First-principles data

[AM05] BaB6 [Pm-3m, No. 221], under biaxial strain of +3% in the (111) plane: computed energy gap = 0.00 eV